{"formula": "Al1 Ba2 Ca1 Ga1 P4", "sg": "Cm", "xc": "PET-OMat-S+D3(BJ) (machine-learned potential)", "speed of sound (shear waves, polycrystal) [km s⁻¹]": 2.713, "ΘD (elastic) [K]": 309.6}
{"formula": "F1 Fr1 O2 Se1", "sg": "P21/m", "case": "(010) slab, t_film = 16.5 Å", "xc": "DFT (r2SCAN)", "remark": "doubtful: the cell isn't fully relaxed", "E_surf [J/m^2]": 0.20}
{"formula": "titanium disilicide", "sg": "P3212", "case": "Sn incorporated on the Si sublattice (SnSi), on 1 of 18 sublattice sites", "xc": "DFT-PBEsol", "substitutional energy [eV]": 1.29}
{"formula": "Al2 As3 Ga1 In3 Sb3", "sg": "P31m", "xc": "DFT-PBEsol", "ΔHf [eV atom⁻¹]": -0.16}
{"formula": "Ca2IrO4", "sg": "Cmmm", "case": "neutral O vacancy (5-fold site), 28-atom cell", "xc": "DFT (LDA)", "DOS within ~0.4 eV of EF [states/eV per atom]": 0.498}
{"formula": "C1 N4 Zr5", "sg": "Immm", "case": "(010) slab, t_film = 6.9 Å", "xc": "DFT-PBEsol", "remark": "doubtful", "DOS within ~0.2 eV of EF [states/eV per atom]": 0.254}
{"formula": "In3 Ir1", "sg": "Cmcm", "case": "(010) slab, t_film = 9.6 Å", "xc": "optPBE-vdW", "remark": "doubtful: it includes the strain energy of another functional's geometry", "E_surf [J/m^2]": 0.77}
{"formula": "Ga2 La1 Sr1", "sg": "P21/m", "case": "(010) slab, t_film = 10.8 Å", "xc": "DFT-PBEsol", "work function [eV]": 3.02}
{"formula": "Ir1 K2 O4", "sg": "C2/m", "xc": "SevenNet-0 (machine-learned potential)", "remark": "without LO-TO splitting", "ω_max(Γ) [cm⁻¹]": 734}
{"formula": "Zr3AlN", "case": "(110) film, about 10 Å thick, with In for the outermost Al", "xc": "DFT (LDA)", "DOS within ~0.2 eV of EF [states/eV per atom]": 0.849}
{"formula": "GdAgSi", "sg": "P-62m", "case": "(10-10) surface, 18.1 Å film", "xc": "DFT-PBEsol", "DOS within ~0.2 eV of EF [states/eV per atom]": 0.310, "DOS spin polarization near EF [%]": 1.30, "maximum atom-resolved spin moment [μ_B]": 6.996}
{"formula": "germanium telluride", "case": "neutral Te vacancy (VTe) in a sheet, 36 atoms per supercell", "xc": "sX-LDA", "calculated max. energy gap near EF [eV]": 0.295, "calculated energy gap between occupied and unoccupied states [eV]": 0.295}
{"formula": "Au2 In1 Sr1", "sg": "P63/mmc", "case": "neutral H at an interstitial site (H_i), 32 atoms per supercell", "xc": "hybrid DFT (HSE06)", "DOS within ~0.4 eV of EF [states/eV per atom]": 0.355}
{"formula": "Bi1 In1 Sb2 Se6", "sg": "Cm", "xc": "SCAN+rVV10", "calculated min. direct gap [eV]": 0.910}
{"formula": "Al1 Te2 Zr6", "sg": "P31m", "case": "Se incorporated on the Te sublattice (SeTe), on 1 of 6 sublattice sites", "xc": "r2SCAN-L", "DOS within ~0.4 eV of EF [states/eV per atom]": 0.753}
{"formula": "V3Rh7", "sg": "C2/m", "case": "(110) surface, 14.5 Å film", "xc": "HSEsol", "calculated VBM–CBM gap [eV]": 0.00}